DFT results

Within r2SCAN+rVV10, ordered Bi2Se0.5S2.5 (C2/m) is found to have an electron mass (along b) of 0.14 m_e, an electron mass (along c) of 0.17 m_e and an electron mass (normal to the bc plane) of 3.1 m_e.